{"formula": "antifluorite Rb2Se", "sg": "Fm-3m", "xc": "GGA-PBEsol", "E_form [eV/atom]": -1.1}
{"formula": "tungsten mononitride", "sg": "P63mc", "case": "(10-10) face, thickness t = 5.1 Å", "xc": "GGA-PBE", "work function [eV]": 4.9, "lab value": "WN (phase not stated): work function 5 eV"}
{"formula": "SnSi3O8", "sg": "Cmmm", "case": "neutral Si vacancy (site 1 of 2), 24-atom cell", "xc": "HSE06 hybrid DFT", "calculated largest spacing between adjacent energy levels near the Fermi level [eV]": 3.320, "net spin magnetization integrated over the cell [Bohr magnetons]": 4, "max. atomic spin moment m_s [Bohr magnetons]": 0.684}
{"formula": "Bi1 S6 Sb3", "sg": "Cm", "xc": "rev-vdW-DF2", "conduction-band effective mass [m₀]": 0.24}
{"formula": "ordered InAs0.75Sb0.25", "sg": "P3m1", "case": "(11-20) face, thickness t = 8.9 Å", "xc": "GGA-PBE", "EA [eV]": 4.1}
{"formula": "gallium(III) antimonide", "sg": "I-4m2", "case": "(100) face, thickness t = 13.9 Å", "xc": "RPBE+D3", "remark": "doubtful: it includes the strain energy of another functional's geometry", "surface energy γ [J/m2]": 0.6}
{"formula": "yttrium indate", "sg": "R32", "xc": "GGA-PBEsol", "conduction-band effective mass [m₀]": 0.32}
{"formula": "GST-124", "sg": "R-3m", "case": "V_Ge^0 defect, 28-atom simulation cell, with respect to the elemental phases", "xc": "PET-OMat-S (machine-learned potential)", "energy of formation [eV]": 0.5}
{"formula": "rhombohedral tungsten(IV) sulfide", "case": "nanosheet, 1L nanosheet", "xc": "PBE+D3(BJ)", "average distance from each atom to its closest neighbor [Å]": 2.411, "thickness between the outermost atoms [Å]": 3.153, "cell parameter a [Å]": 3.159}
{"formula": "ordered InTe0.5Se0.5", "sg": "P63mc", "case": "nanosheet, thickness of 2 layers", "xc": "rev-vdW-DF2", "directional harmonic mean hole mass ⟨1/m_h*⟩⁻¹ [m₀]": 1.785}
{"formula": "C1 Si7 Sn2", "sg": "P1", "case": "V_Si^0 defect (site 1 of 7), supercell of 30 atoms", "xc": "GGA-PBEsol", "maximum host-atom displacement Δr_max [Å]": 2.283}
{"formula": "elemental iron", "sg": "Fm-3m", "xc": "r²SCAN+rVV10", "remark": "doubtful", "calculated electronic band gap [eV]": 0.0, "lab value": "Fe (phase not stated): band gap 0 eV (a metal, no gap)"}
{"formula": "Ag1 Au1 Na6 O2", "sg": "Fm-3m", "xc": "BLYP+D3(BJ)", "bulk modulus [GPa]": 40}
{"formula": "L12 Cu3Ag", "sg": "Pm-3m", "xc": "PET-MAD-S 1.6 (machine-learned potential)", "V/N [Å³ per atom]": 13}
{"formula": "Ag2 Ni1 Sn1", "case": "film with its surfaces parallel to the (100) planes, ~9 Å thick, indexed on the ordered crystal's axes", "xc": "r2SCAN meta-GGA", "work function [eV]": 4.5}
{"formula": "Cd1 S1 Te4 Zn4", "sg": "Imm2", "xc": "PET-MAD-S 1.6 (machine-learned potential)", "remark": "without LO-TO splitting", "maximum zone-center phonon frequency (no LO-TO splitting) [cm^-1]": 295}
{"formula": "Mo1 Nb1 S8 W2", "sg": "P3m1", "case": "Mo_W^0 defect (site 1 of 2), 36-atom simulation cell, with respect to the elemental phases", "xc": "PBE+D3(BJ)", "energy of formation [eV]": -0.2}
{"formula": "Mo1 Nb1 S4", "sg": "Cm", "case": "nanosheet, thickness of 2 layers", "xc": "DFT-LDA", "DOS near E_F (about ±0.2 eV) [states/eV per atom]": 0.503}
{"formula": "Si5 Sn1", "sg": "Imm2", "case": "(010) face, film thickness: 11.9 Å, termination: H", "xc": "GGA-PBE", "valence band maximum below the vacuum level [eV]": 4.3}
{"formula": "barium carbonate", "sg": "R3m", "case": "(11-20) face, thickness t = 10.8 Å", "xc": "DFT-LDA", "calculated electronic band gap [eV]": 3.9}
{"formula": "ordered W0.5Mo0.5Te2", "sg": "Cm", "case": "nanosheet, thickness of 2 layers", "xc": "PET-OMat-S+D3(BJ) (machine-learned potential)", "energy of cleavage [J/m2]": 0.6}
{"formula": "ordered Ta0.5Nb0.5N", "sg": "Pm", "xc": "r2SCAN meta-GGA", "cell parameter a [Å]": 5.219, "lattice constant b [Å]": 2.909, "unit-cell parameter c [Å]": 9.041, "density ρ [g/cc]": 10.96, "average distance from each atom to its closest neighbor [Å]": 2.081, "lattice parameter β (conventional cell) [degrees]": 90.01}
{"formula": "Cd1 La2 Rh2", "sg": "P4/mbm", "case": "(100) face, thickness t = 11.4 Å", "xc": "r2SCAN meta-GGA", "DOS near E_F (about ±0.2 eV) [states/eV per atom]": 0.536}
{"formula": "RuNiGe2", "sg": "P21", "case": "(001) surface, 14.2 Å film", "xc": "GGA-PBE", "remark": "doubtful: it includes the strain energy of another functional's geometry", "surface energy γ [J/m2]": 1.8}
{"formula": "Sb2SeSI2", "sg": "Pmc21", "xc": "HSE06 hybrid DFT", "calculated electronic band gap [eV]": 1.9}
{"formula": "vacancy-ordered double perovskite rubidium hexachlorostannate(IV)", "sg": "Fm-3m", "case": "Al_Sn defect, 1 in every 4 substituted", "xc": "PBE+D3(BJ)", "net spin magnetization integrated over the cell [Bohr magnetons]": 0.911, "max. atomic spin moment m_s [Bohr magnetons]": 0.099}
{"formula": "Ca3 N1 Si1", "sg": "Pm-3m", "xc": "r2SCAN meta-GGA", "Poisson's ratio (Hill)": 0.224, "longitudinal acoustic velocity (polycrystalline average) [km/s]": 6.932, "polycrystalline shear wave velocity [km/s]": 4.135, "elastic Debye temperature θ_D [K]": 487.1}
{"formula": "Cd1 Pb1 S1 Se1", "sg": "R3m", "case": "(11-20) face, thickness t = 4.1 Å", "xc": "PET-OMAD-S (machine-learned potential)", "surface energy γ [J/m2]": 0.2}
{"formula": "Hf1 O6 Sr2 Ti1", "sg": "I4/m", "case": "(100) face, thickness t = 8.4 Å", "xc": "GGA-PBE", "EA [eV]": 3.2}
{"formula": "Mg3 O6 Se1", "sg": "R-3", "xc": "r²SCAN+rVV10", "V/N [Å³ per atom]": 10}
{"formula": "Mo1 S2 Se2 Ta1", "sg": "P-6m2", "xc": "r²SCAN+D3(BJ)", "remark": "doubtful", "DOS near E_F (about ±0.4 eV) [states/eV per atom]": 0.372}
{"formula": "Hg2 Te3 Zn1", "sg": "C2", "case": "V_Zn^0 defect, 24-atom simulation cell, with respect to the elemental phases", "xc": "PBE+D3(BJ)", "remark": "doubtful: it includes the strain energy of another functional's geometry", "energy of formation [eV]": 1.5}